| formula | space group | functional | result |
|---|---|---|---|
| Ta2FeSe6 | C2/m, No. 12 | r2SCAN+rVV10 | average Fe Bader charge 0.66 e; average Ta Bader charge 1.77 e; average Se Bader charge -0.70 e |
| YLa4Sb5 | I4/m, No. 87 | r2SCAN+rVV10 | average La Bader charge 1.59 e; average Y Bader charge 1.76 e; average Sb Bader charge -1.63 e |
| Ir4Ca2Ge3As | P-4m2, No. 115 | r2SCAN | average Ca Bader charge 1.45 e; average Ir Bader charge -0.99 e; average Ge Bader charge 0.36 e; average As Bader charge 0.01 e |
| FeNbTi3 | C2/m, No. 12 | r2SCAN | average Ti Bader charge 0.62 e; average Nb Bader charge -0.52 e; average Fe Bader charge -1.34 e |
| AlRh14Ni | P4/mmm, No. 123 | r2SCAN | average Ni Bader charge 0.26 e; average Rh Bader charge -0.17 e; average Al Bader charge 2.05 e |
| CdTl2Br3F | Immm, No. 71 | r2SCAN+rVV10 | average Tl Bader charge 0.71 e; average Cd Bader charge 1.26 e; average Br Bader charge -0.64 e; average F Bader charge -0.78 e |
| Rb2UO2Se2 | C2/m | r2SCAN+rVV10 | average Rb Bader charge 0.84 e; average U Bader charge 2.57 e; average O Bader charge -1.03 e; average Se Bader charge -1.09 e |
| GdLiRb2F6 | Fm-3m, No. 225 | r2SCAN | average Rb Bader charge 0.90 e; average Li Bader charge 0.93 e; average Gd Bader charge 2.27 e; average F Bader charge -0.83 e |
| URb6S6 | R-3, No. 148 | r2SCAN+rVV10 | average Rb Bader charge 0.79 e; average U Bader charge 2.24 e; average S Bader charge -1.17 e |
| AuRhHf | P4/nmm, No. 129 | r2SCAN | average Hf Bader charge 1.76 e; average Rh Bader charge -1.00 e; average Au Bader charge -0.77 e |
| Ti6Ca2O11N2 | Cm, No. 8 | r2SCAN | average Ca Bader charge 1.65 e; average Ti Bader charge 2.25 e; average O Bader charge -1.25 e; average N Bader charge -1.53 e |
| LaCrOS2 | Pnma | r2SCAN | average La Bader charge 2.05 e; average Cr Bader charge 1.49 e; average O Bader charge -1.30 e; average S Bader charge -1.12 e |
| La2Pd5Zn | I4mm | r2SCAN | average La Bader charge 1.55 e; average Pd Bader charge -0.66 e; average Zn Bader charge 0.19 e |
| AgScY | I4mm, No. 107 | r2SCAN | average Y Bader charge 1.01 e; average Sc Bader charge 0.95 e; average Ag Bader charge -1.78 e |
| K4CeY3S8 | R-3m | r2SCAN+rVV10 | average K Bader charge 0.80 e; average Ce Bader charge 1.87 e; average Y Bader charge 2.04 e; average S Bader charge -1.40 e |
| C20H20N2O8 | P-1 | r2SCAN+rVV10 | average C Bader charge 0.43 e; average H Bader charge 0.21 e; average O Bader charge -1.25 e; average N Bader charge -1.40 e |